First-principles data

free-standing monolayer WS2 (2H) under 2% biaxial tension by HSE06 (remark: such values missed their lab check) → valence band maximum relative to the vacuum level -6.02 eV
α-quartz SiO2(10-10) with 7.6 vicinal silanols per nm² by r2SCAN+rVV10 (remark: a thin slab's edges, which may be those of its other face) → valence band maximum relative to the vacuum level -8.49 eV, conduction band minimum relative to the vacuum level -2.05 eV
free-standing monolayer h-BN by r2SCAN+rVV10 with spin–orbit coupling (remark: such values missed their lab check) → valence band maximum relative to the vacuum level -6.04 eV
GaN(10-10), with one NH2 on each top Ga and one H on each top N by HSE06//r2SCAN+rVV10 (remark: a thin slab's edges, which may be those of its other face) → valence band maximum relative to the vacuum level -5.70 eV, conduction band minimum relative to the vacuum level -2.13 eV
free-standing monolayer 2H-MoTe2 by r2SCAN+rVV10 (remark: such values missed their lab check) → valence band maximum relative to the vacuum level -5.08 eV
free-standing monolayer WSe2 (2H) under 2% biaxial tension by rev-vdW-DF2 (remark: such values missed their lab check) → valence band maximum relative to the vacuum level -5.41 eV
hydroxylated anatase TiO2(001), with 4.7 terminal OH per nm² by r2SCAN+rVV10 (remark: the real surface's reconstruction is left out; a thin slab's edges, which may be those of its other face) → valence band maximum relative to the vacuum level -7.97 eV, conduction band minimum relative to the vacuum level -5.15 eV
free monolayer of MoS2, with one top S in 16 missing by r2SCAN+rVV10 (remark: a thin slab's edges, which may be those of its other face) → valence band maximum relative to the vacuum level -6.02 eV, conduction band minimum relative to the vacuum level -4.85 eV
free-standing monolayer GaTe by rev-vdW-DF2 (remark: such values missed their lab check) → valence band maximum relative to the vacuum level -5.50 eV
Si0.5Ge0.5(100), with OH on each dimer's Si and H on its Ge, on alternate sides of the row by HSE06//r2SCAN+rVV10 (remark: one random arrangement of the alloy; a thin slab's edges, which may be those of its other face) → valence band maximum relative to the vacuum level -4.94 eV, conduction band minimum relative to the vacuum level -3.23 eV
bare β-Ga2O3(010) by r2SCAN+rVV10 (remark: the surface is metastable, as it has a lower form; a thin slab's edges, which may be those of its other face) → valence band maximum relative to the vacuum level -6.41 eV, conduction band minimum relative to the vacuum level -4.49 eV
bare amorphous Al2O3 by r2SCAN+rVV10 (remark: one small patch, and a learned potential made the glass; a thin slab's edges, which may be those of its other face) → valence band maximum relative to the vacuum level -7.20 eV, conduction band minimum relative to the vacuum level -2.87 eV
bare monoclinic ZrO2(-111) by r2SCAN+rVV10 (remark: a thin slab's edges, which may be those of its other face) → valence band maximum relative to the vacuum level -6.85 eV, conduction band minimum relative to the vacuum level -2.74 eV
free-standing monolayer SnS (puckered) by r2SCAN+rVV10 with spin–orbit coupling (remark: such values missed their lab check) → valence band maximum relative to the vacuum level -4.96 eV
hydroxylated monoclinic HfO2(-111), with 2.3 terminal OH, 2.3 bridging OH and 2.3 H2O per nm² by HSE06//r2SCAN+rVV10 (remark: a thin slab's edges, which may be those of its other face) → valence band maximum relative to the vacuum level -7.28 eV, conduction band minimum relative to the vacuum level -1.39 eV
fluorinated bixbyite In2O3(111), with 3.4 bridging F per nm² by HSE06//r2SCAN+rVV10 (remark: a thin slab's edges, which may be those of its other face) → valence band maximum relative to the vacuum level -7.94 eV, conduction band minimum relative to the vacuum level -5.20 eV
hydroxylated wurtzite ZnO(10-10), with 3.0 terminal OH, 3.0 bridging OH and 3.0 H2O per nm² by HSE06//r2SCAN+rVV10 (remark: a thin slab's edges, which may be those of its other face) → valence band maximum relative to the vacuum level -6.81 eV, conduction band minimum relative to the vacuum level -3.67 eV
free-standing monolayer 1T-PtSe2 by rev-vdW-DF2 (remark: such values missed their lab check) → valence band maximum relative to the vacuum level -5.86 eV
4H-SiC(0001), with one OH on each top Si atom by HSE06//r2SCAN+rVV10 (remark: an idealized termination; a thin slab's edges, which may be those of its other face) → valence band maximum relative to the vacuum level -6.28 eV, conduction band minimum relative to the vacuum level -2.91 eV
free-standing monolayer phosphorene by rev-vdW-DF2 (remark: such values missed their lab check) → valence band maximum relative to the vacuum level -5.16 eV
Si(111), with one F on each top Si atom by r2SCAN+rVV10 (remark: an idealized termination; a thin slab's edges, which may be those of its other face) → valence band maximum relative to the vacuum level -6.68 eV, conduction band minimum relative to the vacuum level -5.53 eV
bare Ge(100), with buckled dimers (p(2×2)) by HSE06//r2SCAN+rVV10 (remark: a thin slab's edges, which may be those of its other face) → valence band maximum relative to the vacuum level -5.04 eV, conduction band minimum relative to the vacuum level -4.41 eV
free-standing monolayer 1T-ZrS2 by dielectric-dependent range-separated hybrid r2SCAN (remark: such values missed their lab check) → valence band maximum relative to the vacuum level -7.51 eV